DFT results

Task: estimate the r2SCAN+rVV10 on rescaled rev-vdW-DF2 geometries result for subsurface N interstitial in Al-terminated γ-TiAl(110) (indices of the four-atom cell, the most weakly bound atom of an adsorbed layer of 4.4 N atoms/nm² (3 per cell), with the others left on the surface, most stable site up to 2.15 Å deep) (remark: the same calculation in rev-vdW-DF2 missed its lab check on pure metals; the slab may have a lower magnetic state).
Answer: energy relative to N on the surface -1.04 eV

Q: What does r2SCAN+rVV10 on rescaled rev-vdW-DF2 geometries give for subsurface interstitial N under the Si-terminated tetragonal WSi2(112) surface (the most weakly bound atom of an adsorbed layer of 4.8 N atoms/nm² (4 per cell), with the others left on the surface, most stable site 2.15 to 4.3 Å deep) (remark: the same calculation in rev-vdW-DF2 missed its lab check on pure metals)?
A: The energy relative to N on the surface is 3.35 eV.

Task: estimate the rev-vdW-DF2 result for interstitial N in the Rh(100) subsurface (6 N* per cell, areal density 10.4 nm⁻², weakest-binding one moved to its minimum-energy site 2.15–4.3 Å under the surface, other N* staying adsorbed) (remark: this method missed its lab check on pure metals; reference state: metastable, as a structure with two adatoms bonded lies lower).
Answer: energy relative to N on the surface 0.34 eV